{"formula": "La2Pd3AgP4", "sg": "C222", "case": "Pt substituting for Pd (4-fold site), 1 in 9", "xc": "vdW-DF2", "electronic density of states near the Fermi level (within about 0.4 eV) [states/eV per atom]": 0.426}
{"formula": "ZrMnCuS4", "sg": "Imma", "case": "substitutional Te impurity at the S site (next to 1 Cu, 1 Mn and 2 Zr), 1 out of 16", "xc": "LDA", "electronic density of states near the Fermi level (within about 0.4 eV) [states/eV per atom]": 0.330, "spin polarization near the Fermi level [%]": 62.21, "net spin magnetic moment per cell [μ_B]": 15.9, "largest local magnetic moment (spin contribution) [μ_B]": 4.171}
{"formula": "Ir2FeTi3", "sg": "P4/mmm", "xc": "PBEsol", "electronic density of states near the Fermi level (within about 0.4 eV) [states/eV per atom]": 0.832}
{"formula": "AlGa6AsSb6", "sg": "Imm2", "case": "neutral antisite Al on the Sb sublattice (site 3 of 3), relative to the pure elements, supercell of 28 atoms", "xc": "PBEsol", "remark": "doubtful", "ΔEf [eV]": 1.73}
{"formula": "AlGa6As4Sb3", "sg": "P1", "case": "neutral antisite Ga on the Sb sublattice (site 3 of 3), relative to the pure elements, supercell of 28 atoms", "xc": "LDA", "remark": "doubtful: it includes the strain energy of another functional's geometry", "ΔEf [eV]": 1.20}
{"formula": "MnCaSb2", "sg": "P4/nmm", "case": "(101) surface plane, thickness t = 7.9 Å", "xc": "r2SCAN", "remark": "not the ground state", "net magnetic moment μ [μ_B/atom]": 0.81}
{"formula": "Pt2AuAg8", "sg": "C2/m", "xc": "PET-OMat-S (machine-learned potential)", "remark": "without LO-TO splitting", "highest-frequency Γ mode without LO–TO splitting [cm⁻¹]": 156}
{"formula": "BiPd3Ca2", "sg": "R-3m", "xc": "HSE06", "enthalpy of formation [eV per atom]": -0.80}
{"formula": "orthorhombic MgGeN2", "sg": "Pna21", "case": "substitutional Au impurity at the Mg site, 1 out of 8", "xc": "LDA", "remark": "doubtful: it includes the strain energy of another functional's geometry", "substitution energy [eV]": 5.48}
{"formula": "Al5Ti4", "sg": "I4/mmm", "case": "(110) surface plane, thickness t = 12.2 Å", "xc": "HSE06", "electron work function [eV]": 4.48}
{"formula": "PtPd3In4", "sg": "R3", "case": "Cu substituting for Pd, 1 in 12", "xc": "r2SCAN", "remark": "doubtful", "electronic density of states near the Fermi level (within about 0.4 eV) [states/eV per atom]": 0.213}
{"formula": "DySBr", "sg": "Pmmn", "case": "sheet, 1 layer", "xc": "rVV10", "ionization potential [eV]": 6.48}